First-principles data

We ran HSE06 on a Sb substitutional in Si-I (charge-state-specific ground-state geometry) and found that its isotropic elastic dipole in charge state +1 with the Fermi level at the VBM (positive for lattice expansion) is 7.1 eV.